Computed values

formula & functional & theoretical band gap [eV] \\
\hline
α-caesium lead iodide & DFT (PBE) & 1.49 \\